Compound & Space group & System & Method & Result \\
\hline
W3MoO8 & P-6m2 & - & DFT-r2SCAN & mean electron mass 0.63 m_e \\
Ge$_{2}$SiC & P$\bar{6}$m2 & at 1.5 gigapascals & HSEsol & computed band gap 0.00 eV \\